{"compound": "ordered RbI0.25Cl0.75", "space_group": "Pm-3m, cubic", "method": "GGA-PBE", "effective mass of electrons [m_e]": 0.42}
{"compound": "ordered Mg0.5Zn0.5Se", "space_group": "R3m, rhombohedral", "method": "DFT-LDA", "effective mass of electrons [m_e]": 0.12}